Computed values

Ag2TaNbO6 [R-3] / DFT (PBEsol) / cell parameter a 5.469 Å / cell length c 13.82 Å / density 8.145 g cm⁻³ / average distance from each atom to its closest neighbor 2.063 Å / shortest Ag nearest-neighbour distance 2.353 Å / longest center-to-vertex distance in the Ag coordination polyhedron 2.353 Å
Ca3PSb [Pmm2], ε_biax = -0.75% in the (010) plane / DFT (PBEsol) / cell parameter a 4.532 Å / lattice constant b 5.276 Å / cell length c 6.968 Å / density 2.720 g cm⁻³ / average distance from each atom to its closest neighbor 2.894 Å / shortest P nearest-neighbour distance 2.835 Å
Pd2GeSi [Pmc21], ε_biax = +1.5% in the (001) plane / DFT (PBEsol) / cell parameter a 3.571 Å / lattice constant b 6.238 Å / cell length c 5.547 Å / density 8.427 g cm⁻³ / average distance from each atom to its closest neighbor 2.452 Å / shortest Si nearest-neighbour distance 2.416 Å
LaMoP3 [Ama2], at 1 GPa / DFT (PBEsol) / cell parameter a 4.205 Å / lattice constant b 14.78 Å / cell length c 7.303 Å / density 4.796 g cm⁻³ / average distance from each atom to its closest neighbor 2.444 Å / shortest P nearest-neighbour distance 2.326 Å
trigonal Te [P3221] / DFT (PBEsol) / cell parameter a 4.314 Å / cell length c 5.961 Å / density 6.616 g cm⁻³ / average distance from each atom to its closest neighbor 2.912 Å; vs observed: a = 4.457, c = 5.926 Å (α (γSe type), 298 K), density = 6.25 g/cm³ (hexagonal-rhombohedral)
HfVO4 [Pc], under 7.5 GPa pressure / DFT (PBEsol) / cell parameter a 4.842 Å / lattice constant b 4.784 Å / cell length c 5.236 Å / density 8.087 g cm⁻³ / average distance from each atom to its closest neighbor 1.882 Å / mean distance between the vanadium site and the 7 closest atoms 2.087 Å
MgCo6Ge3Si3 [P-6m2] / DFT (PBE) / cell parameter a 4.995 Å / cell length c 7.533 Å / density 6.939 g cm⁻³ / average distance from each atom to its closest neighbor 2.380 Å / shortest Ge nearest-neighbour distance 2.409 Å / longest center-to-vertex distance in the Ge coordination polyhedron 2.593 Å
K2Ni6O7 [P42/mnm] / PBE+U / cell parameter a 9.357 Å / cell length c 4.173 Å
Sn2Ge2SeSTe2 [Pm], -1.5% biaxial strain in the (001) plane / rev-vdW-DF2 / cell parameter a 4.720 Å / lattice constant b 4.027 Å / cell length c 11.38 Å / density 5.751 g cm⁻³ / average distance from each atom to its closest neighbor 2.677 Å / shortest Sn nearest-neighbour distance 2.670 Å
CuBiO2 [Immm], -2.25% biaxial strain in the (010) plane / DFT (r2SCAN) / cell parameter a 3.902 Å / lattice constant b 5.990 Å / cell length c 10.94 Å / density 7.911 g cm⁻³ / average distance from each atom to its closest neighbor 1.900 Å / shortest O nearest-neighbour distance 1.804 Å
CoNiO2 [R-3m], +1.5% strain applied along the [0001] axis / DFT (PBEsol) / cell parameter a 2.826 Å / cell length c 15.28 Å / density 7.054 g cm⁻³ / average distance from each atom to its closest neighbor 2.061 Å / shortest Ni nearest-neighbour distance 2.053 Å / longest center-to-vertex distance in the Ni coordination polyhedron 2.053 Å
bcc In / DFT (PBEsol) / cell parameter a 3.722 Å / density 7.394 g cm⁻³ / average distance from each atom to its closest neighbor 3.224 Å; vs observed: In (face-centred tetragonal, I4/mmm): density = 7.3 g/cm³ (293.2 K)
HgBr2 [P42/nmc] / r²SCAN+D3(BJ) / cell parameter a 4.190 Å / cell length c 11.29 Å / density 6.038 g cm⁻³ / average distance from each atom to its closest neighbor 2.652 Å / shortest Hg nearest-neighbour distance 2.652 Å / longest center-to-vertex distance in the Hg coordination polyhedron 2.652 Å; vs observed: HgBr2 (Cmc21): density = 6.05 g/cm³ (298 K)
La3YAl4O12 [Im-3m], at 12 GPa / DFT (PBEsol) / cell parameter a 7.369 Å / density 6.685 g cm⁻³ / average distance from each atom to its closest neighbor 1.994 Å / shortest O nearest-neighbour distance 1.842 Å / longest center-to-vertex distance in the O coordination polyhedron 1.842 Å / relative volume change -4.990 %
Co2ZrSi2 [I4/mmm], ε_biax = -1% in the (110) plane / DFT (PBE) / cell parameter a 3.735 Å / cell length c 9.578 Å / density 6.596 g cm⁻³ / average distance from each atom to its closest neighbor 2.361 Å / shortest Co nearest-neighbour distance 2.234 Å / longest center-to-vertex distance in the Co coordination polyhedron 2.234 Å
Ta2O5 [Cm], +3% strain applied along the [001] axis / DFT (PBE) / cell parameter a 12.77 Å / lattice constant b 7.046 Å / cell length c 7.425 Å / density 7.838 g cm⁻³ / average distance from each atom to its closest neighbor 1.953 Å / shortest Ta nearest-neighbour distance 1.868 Å; vs observed: unstrained Ta2O5 (α, tetragonal): density = 8.53 g/cm³ (X-ray)